Simulation summary

triclinic Bi3 Nb4 O16 Sb1 (#1) was studied in HSE06 (remark: doubtful: it includes the strain energy of another functional's geometry), where its mixing enthalpy with respect to P-1 BiNbO4 and P-1 SbNbO4 equals -1.828 meV per atom.